{"compound": "near-interface Ge dangling bond (Ge_3 back-bonds) with added F, nitrided GeO2 on Ge(001)", "system": "d_int = 0.9 Å (in Ge, from interface #2)", "method": "HISS", "remark": "one site in one model; shallow levels aren't counted; a lower structure may be missing", "charge state stable for all Fermi levels in the Ge band gap [e]": 0.00}
{"compound": "HfO2", "space_group": "Pca21", "system": "Sr on Hf's site next to Sr on Hf's site, charge -1, spin 1/2, about C1 symmetry, nucleus: Hf with 7 O at 2.04 to 2.22 Å, 2.1 Å from the atom with the most spin", "method": "HSE06 hybrid DFT", "remark": "the electron may be partly the host's own; the isotropic part lacks core polarization", "¹⁷⁷Hf Fermi contact hyperfine interaction [MHz]": -24.6, "¹⁷⁷Hf anisotropic hyperfine parameter b (A∥ = a + 2b) [MHz]": 1.03}
{"compound": "interstitial H near the interface of SiO2 on relaxed Si0.75Ge0.25(001)", "system": "5.8 Å from interface 2 in a-SiO2, bonded to 1 O for q = +1 and to 1 Si for q = -1", "method": "HSE06 hybrid DFT", "remark": "one site in one model", "total spin moment in charge state 0 [μ_B]": 1, "q_IAO(H), charge state 0 [e]": 0.00, "Hirshfeld spin on the main spin-bearing atom, H, q = 0 [μ_B]": 0.80}
{"compound": "hexagonal La2O3", "space_group": "P-3m1", "system": "N on O's site next to a vacancy of La, charge -3, spin 1/2, on the O site with 6 La at a mean 2.73 Å, about C1 symmetry, nucleus: La with 6 O at 2.38 to 2.75 Å and 1 N at 2.74 Å, 2.74 Å from the atom with the most spin, mean of 2 alike", "method": "HSE06 hybrid DFT", "N↑ − N↓ in the atom's Voronoi cell [electrons]": -0.002, "atomic d spin population ρ_d (PAW sphere) [electrons]": -0.002}